Simulation summary

Formula; Space group; System; Theory; Remark; ΔHf [eV per atom]; experiment
WCoP; Pnma; -; DFT (LDA); doubtful: it includes the strain energy of another functional's geometry; -0.6; -
Ir₃CaSrO₈; R3m; -; DFT-PBE; doubtful: it includes the strain energy of another functional's geometry; -1.5; -
ordered CdS₀.₈Se₀.₂; R3m; -; DFT-r2SCAN; -; -0.8; -
In₄PN₃; P4̄3m; -; DFT-PBE; -; 0.2; -
Mo₃TaS₆Se₂; Pm; -; PBE+D3(BJ); -; -0.9; -
CdZnO2; P3m1; -; PBE+D4; doubtful: it includes the strain energy of another functional's geometry; -1.2; -
Pb₃BiK₂; R3̄m; -; DFT-PBEsol; doubtful: the k-mesh, or the interpolation on it, may be too coarse; -0.2; -
xenotime yttrium phosphate; -; -; DFT (LDA); -; -3.4; -
AlIn₂AsSb₂; Imm2; -; r²SCAN+D3(BJ); doubtful: it includes the strain energy of another functional's geometry; -0.3; -
WSTe; R3m; -; PET-OMat-S+D3(BJ) (machine-learned potential); -; -0.5; -
W₂TaCN₂; Amm2; -; DFT-PBE; -; -0.5; -
InAlSc₄YN₇; Cm; -; SevenNet-0 (machine-learned potential); -; -1.5; -
ordered Sc₀.₅Al₀.₅N; Pmmn; -; DFT-PBEsol; -; -1.7; -
α-tin monoxide; -; two-dimensional crystal, 1 layer; SevenNet-0 (machine-learned potential); doubtful: it includes the strain energy of another functional's geometry; -1.3; -
BiSbSe₃; R3m; -; PBEsol+D3; -; -0.3; -
Sc2Hf2CuAg3; I4mm; -; DFT-PBE; doubtful: it includes the strain energy of another functional's geometry; -0.1; -
CuRuTiHf; P4mm; -; SevenNet-l3i5 (machine-learned potential); -; -0.5; -
ordered SnSi₁.₅Ge₁.₅C; R3m; -; DFT-PBEsol; -; 0.5; -
ordered Hf₀.₅Zr₀.₅N; P4/mmm; -; PET-OMAD-S (machine-learned potential); -; -2.0; -
SnHfSi₂O₈; Fmm2; -; SevenNet-0 (machine-learned potential); -; -2.6; -
PtRb₂Cl₃Br₃; R3m; -; DFT-PBE; -; -1.2; -
MnP-type SnPd; -; -; PET-MAD-S 1.6 (machine-learned potential); -; -0.5; -
ordered Ga₀.₂Al₀.₈Sb; Imm2; -; PBE+D4; -; -0.1; -
In₃La; Pm3̄m; -; DFT-PBE; -; -0.5; formation enthalpy -209 kJ/mol (AuCu3 type, 298 K, calorimetry)
PtSnS₄; C2/m; -; rSCAN; doubtful: it includes the strain energy of another functional's geometry; -0.5; -
ordered Ge₀.₃₇₅Sn₀.₅Si₀.₁₂₅; Cm; -; PET-MAD-S 1.6 (machine-learned potential); -; 0.2; -
cesium platinum iodide (Cs₂PtI₆); Fm3̄m; -; DFT (LDA); -; -1.2; -
ReNa₂I₆; R3̄; -; rev-vdW-DF2; -; -0.8; -
Mn₆YGe₆; P6/mmm; -; DFT-PBEsol; doubtful: it includes the strain energy of another functional's geometry; -0.4; -
Sn₂CuCo; P3̄m1; -; DFT-r2SCAN; -; 0.1; -
NbOSe; P6₃mc; two-dimensional crystal, 1 layer; DFT (LDA); -; -1.7; -
AlGaNP; P3m1; -; DFT-r2SCAN; doubtful: it includes the strain energy of another functional's geometry; -0.5; -